First-principles data

Within DD-RSH-CAM, the Si_i defect in ordered Ga0.25Al0.75P (P-43m, No. 215) (alloy with ordered site occupancies) (remark: a lower state may be missing; a charge may not be stable; this method missed its lab check on levels) is found to have a zero-phonon line (ZPL) for hole capture at q = +1 of 1.38 eV, a relaxation energy E_rel (hole capture, initial charge +1) of 0.77 eV, a peak photon energy emitted if hole capture by the +1 charge state is radiative of 0.60 eV and a full width at half maximum of the emission band at 300 K for hole capture at charge +1 of 0.48 eV.

Within r²SCAN with HSE06 band edges + a polaron self-interaction correction, Ag on B's site in BN (F-43m) is found to have a no-phonon line energy for electron trapping by the defect in charge state -1 of 1.74 eV, a dFC (electron capture, initial charge state -1) of 0.41 eV, a mean energy of the phonons coupled to electron capture by a center of charge -1 of 141 meV, a lower-bound Huang-Rhys factor for capture of an electron by the defect with charge -1 of 2.9, a classical barrier for electron capture by multiphonon emission at a center of charge -1 of 1.10 eV and a PL band width W(300 K) for electron capture by the -1 state of 0.57 eV.